Computed values

crystal	space group	method	volume [Å³/atom]
Au12 Sn6 Tl1	R-3	r2SCAN+rVV10	21.9